First-principles data

Compound; Case; Theory; Remark; Core-level Mo 3d binding-energy shift (relative to the mean line inside the monolayer MoS2 without the defect) [eV]
amorphous HfO2 on monolayer MoS2; "Mo atom (bonded to 5 S at 2.38 to 2.39 Å and 1 Cl at 2.45 Å; bonded to the added Cl; 3.1 Å into the monolayer MoS2 from the other interface) at Cl on S's site with added H (charge +2; 0.6 Å into the monolayer MoS2 from the interface) in a stack"; r2SCAN ΔSCF on HSE06+D3(BJ) geometries; "atoms' shifts narrowly missed their lab check; one small model of the interface"; 0.56